Simulation summary

A surface Si atom (bonded to 3 N, and to N of the adsorbate; 0.3 Å below the adsorbate-free surface's top heavy atom) beside intact adsorbed aniline on bare β-Si3N4 (0001) surface (areal coverage of 0.67 per square nanometer) was studied in PBEsol ΔSCF on r²SCAN+rVV10 geometries (remark: its lab check passed, but had no case like this; the surface is metastable, as it has a lower form), where its core-level Si 2p3/2 binding energy (from the vacuum level of the adsorbate-free surface, calibrated to one measured line) equals 106.86 eV and its core-level Si 2p3/2 binding-energy shift (relative to the substrate's own line) equals 0.13 eV. Within PBE0-D3(BJ) on r²SCAN+rVV10 geometries, the reaction Mg-O + H2O → Mg-OH + H-O of one molecule with one Mg-O bond in amorphous MgAl2O4 network (at one typical 2.05 Å bond of the attacked MgO5 unit, leaving-group O attached to 3 Al and 1 Mg, its other bonds at 96°, 111° and 114° to this one) (remark: the same calculation in r2SCAN+rVV10 missed its lab check on reaction energies; a learned potential made the glass; other bonds change too; the search is unsure in glasses with a metal; the attacked bond doesn't fully break) is found to have a reaction energy (from the free gas and the empty glass, negative if favourable) of 0.58 eV. Within ωB97X-D3(BJ), gaseous c-C4H3F5⁻ (doublet, much stretched, anion of: 1,1,2,2,3-pentafluorocyclobutane) (remark: the ion is at best metastable) is found to have a least positive Hirshfeld charge on one F atom of -0.55 e, a most positive Hirshfeld charge on one F atom of -0.10 e, a lowest Hirshfeld spin population on one F atom of 0.00 and a highest Hirshfeld spin population on one F atom of 0.20. a rutile cell of 8 TiO2 formula units with 2 Ti replaced with Al and 1 O atom removed (lowest-energy config. found, (001) film, ε_biaxial = +1%, SG Cm, ideal rutile axes a ≤ b) was studied in PBEsol on r²SCAN+rVV10 geometries (remark: not checked against measurements), where its mean Born effective charge of Al along a equals 3.44 e, its mean Born effective charge of Al along b equals 3.44 e, its mean Born effective charge of Al along c equals 3.52 e, its mean Born effective charge of Ti along a equals 5.09 e, its mean Born effective charge of Ti along b equals 5.09 e and its mean Born effective charge of Ti along c equals 6.37 e. Within r²SCAN+rVV10, the reaction 1/2 O2(g) → O(surface) on O adsorbed on clean diamond C(100)-2×1 with unbuckled dimers, 1.0 atoms/nm² (simulation cell with a 1.01 nm² cross-section parallel to the surface) (remark: this method missed its lab check on metals; r2SCAN+rVV10's magnetism here may be an artefact) is found to have a mean reaction energy (from zero up to this coverage) of -2.26 eV. Within r²SCAN+rVV10, anatase TiO2 (101) (bulk I41/amd, free-standing slab, 2 cation layers) (no adsorbates) (remark: not checked against measurements) is found to have a surface stress along the cell's 3.77 Å edge (positive if tensile) of 1.77 N/m, a surface stress perpendicular to the cell's 3.77 Å edge (positive if tensile) of 0.17 N/m and a magnitude of the shear surface stress along the cell's 3.77 Å edge of 0.00 N/m. The band of the O-H stretch of weakly hydrogen-bonded OH bonded to Si (the higher in wavenumber of 2 such; 2 modes per cell) at the reacting site after the step O-H* + HfBr4 → O-HfBr3* + HBr on α-cristobalite SiO2(101) with 4.9 single silanols per nm² (1.6 nm² cell) was studied in PBEsol (remark: not checked against measurements; the product may have lower forms), where its infrared intensity (per cell, field normal to the surface) equals 180 km/mol. the gas-phase reaction SbH2(NHtBu) → SbH2 + NHtBu was studied in CCSD(T)//PBE0-D3(BJ) (remark: not checked against measurements), where its bond dissociation enthalpy at 298 K equals 233.0 kJ/mol. the fcc Rh Σ11 (113)[1-10] symmetric tilt GB with Co at the boundary (replacing Rh, 2.78 solute atoms per nm²) was studied in LDA + Landauer transport (remark: the same calculation in r2SCAN missed its lab check on pure metals' clean boundaries; what a magnetic solute adds depends strongly on the functional; may not be converged), where its specific resistance added to the clean boundary's equals 0.043 fΩ m², its specific resistance equals 0.243 fΩ m², its mean electron reflection probability equals 36.4 % and its Landauer conductance per area equals 1.495 ×10¹⁵ S/m². Within r²SCAN ΔSCF, an O atom (neighbours In at 2.04 Å (which has 5 O), In at 2.06 Å (4 O), In at 2.14 Å (4 O); 2.99 Å from the defect) at interstitial H (charge -1; as H on metal; nearest metals In at 1.7 Å, In at 3.0 Å, Ga at 3.2 Å, In at 3.3 Å and Zn at 3.6 Å) in low-density amorphous InGaZnO4 (4.75 g/cm³) (remark: not checked against measurements; a learned potential made the glass; usually not the lowest form at this charge; without the cell's charged background, about 0.2 eV higher per unit of positive charge) is found to have a core-level O 1s binding-energy shift (relative to its element's mean in the defect-free film) of -0.62 eV. Within transition-state theory on r²SCAN+rVV10, MoCl5 adsorbed on a full inhibitor layer of aniline (bound by aniline + OH* → C6H6N* + H2O; 2.3 per nm²), less one molecule per cell, on m-ZrO2(-111) hydroxylated with 4.5 bridging OH nm⁻² (1.33 nm² surface unit cell, gas-phase pressure of 10 Pa) (remark: not checked against measurements; with estimated vibrations) is found to have a log10 of the equilibrium fractional coverage by the intact molecule, ignoring reactions (400 °C) of 0.0. the aqueous [Ni(C7H3NO4)(H2O)3] complex (octahedral, triplet, ligand bound by 2 carboxyl O and 1 ring N; ligand, in any protonation state: dipicolinate) was studied in B3LYP-D4/C-PCM with no outer waters, where its O-H bond length of the most positive H equals 0.971 Å, its zero-point energy equals 446.1 kJ/mol and its coordination number of Ni equals 6. Mo cluster with 6 atoms on Ag(111) (lowest-lying isomer found, unreacted with the support) was studied in RPBE (remark: the same calculation in r2SCAN+rVV10 missed its lab check; rests on an intact structure that is metastable against reacting with the surface), where its binding energy per atom against isolated adatoms (positive if bound) equals 2.10 eV, its energy to detach one atom as an isolated adatom equals 2.58 eV, its energy per atom relative to the bulk metal equals 2.11 eV, its binding energy per atom against free atoms (positive if bound) equals 3.54 eV, its energy to split into adsorbed clusters of 4 and 2 atoms equals 2.23 eV and its energy to split into adsorbed clusters of 3 and 3 atoms equals 2.47 eV. Within optB88-vdW//rev-vdW-DF2, cyclo[CCHCHCHCH] adsorbed on Ni/Si-terminated NiSi(111) precovered with 13.0 Si per nm² (1.16 nm² cell) (remark: the same calculation in rev-vdW-DF2 missed its lab check on clean surfaces) is found to have a formation energy (against CH4(g) and H2(g)) of 5.40 eV and a change in adsorption energy from the clean surface (positive if weaker) of 0.18 eV. The band of the symmetric Si-Cl stretch of Cl bonded to Si (mixed with the motion of the slab's own bonds; skeletal bend at Si bonded to three Cl and O; one mode per cell) at the reacting site after the step O-H* + SiCl4 → O-SiCl3* + HCl on surface-hydroxylated α-Al2O3(0001) with bridge-bonded OH at an areal density of 15.3 nm⁻² (cell covering 1.4 square nanometres) was studied in PBEsol (remark: such values missed their lab check in r2SCAN+rVV10; the product may have lower forms; less sure, as it couples to atoms that were held), where its harmonic wavenumber equals 428 cm-1. Within RPBE//r²SCAN+rVV10, the reaction PH3(g) → PH2* + H* (dissociative adsorption) at the two atoms of one dimer (bare Si and bare Si) on clean Si(001)-(2×1) with one Ga atom in the nearest equivalent top-layer site not bonded to the reaction site (cell cross-section 2.36 nm² parallel to the surface) (remark: not checked against measurements; the adsorbed state is at another site) is found to have an adsorption energy before reaction (negative if bound) of -0.71 eV.